Computed values

Within DFT (r2SCAN), a Ga atom (bonded to 5 O; to 6 O without the defect; 2.25 Å from the defect) at an O vacancy (charge 0; the missing O was bonded to 2 In, 1 Ga and 1 Zn; nearest metals In at 1.8 Å, Zn at 1.9 Å, Ga at 2.2 Å, In at 2.7 Å and Zn at 3.2 Å) in InGaZnO₄ (amorphous) (remark: not checked against measurements; a learned potential made the glass; with the core hole its sign may differ) is found to have a Ga 1s binding energy shift in the initial-state approximation, relative to the Ga mean in the pristine film of -0.07 eV and a Ga 1s binding energy shift in the initial-state approximation, relative to the same atom without the defect of 0.39 eV.